Compound & Case & Functional & Result \\
\hline
otherwise H-covered Si(001)-2×1 & reaction SiHCl3(g) → SiHCl2* + Cl* (dissociative adsorption; SiHCl2 goes to the Ge atom and Cl to the Si atom) at the two atoms of one dimer (bare Si and bare Ge), 2.36 nm² cell & r2SCAN+rVV10 & length of the newly formed Si-Ge bond in the product 2.38 Å; length of the newly formed Cl-Si bond in the product 2.08 Å \\
(2×1) phase of Cl-covered Ge(001) & reaction SiCl2(g) + Cl* → SiCl3* (insertion in a surface bond) at a surface Ge atom, A = 2.56 nm² per surface cell & r2SCAN+rVV10 & length of the newly formed Si-Ge bond in the product 2.39 Å; length of the newly formed Si-Cl bond in the product 2.04 Å \\